reaction Ru(tmm)(CO)3* → Ru(CH2C(CH)CH2)(CO)3* + H* on Ru(10-15), tmm: trimethylenemethane by optB88-vdW//rev-vdW-DF2 (remark: the same calculation in rev-vdW-DF2 missed its lab check; it probably has a faster way to split) → activation barrier from the adsorbed reactant 0.83 eV, energy of the transition state relative to the gas-phase reactant -3.76 eV